First-principles data

According to HSE06 at r2SCAN's lattice, a nearest-neighbor O$_{C}$–N$_{C}$ pair in 4H-SiC (P6$_{3}$mc, No. 186) (4H polytype, -1 charge state, C1 symmetry) has an average distance between the defect O atom and 2 neighboring Si atoms of 1.652 Å and an average distance between the defect N atom and 3 neighboring Si atoms of 1.768 Å.